DFT results

Compound, Space group, Theory, Remark, E_form [eV atom⁻¹]
Sn3ZnSe4, "R-3m, rhombohedral", DFT-PBEsol, -, -0.4
rhombohedral BS, -, DFT-r2SCAN, doubtful: it includes the strain energy of another functional's geometry, -0.5
Ba3InO, "Pm-3m, cubic", TM, -, -1.3
CoRh6Au, P4/mmm, DFT-HSE06, not the ground state; doubtful: it includes the strain energy of another functional's geometry, 0.1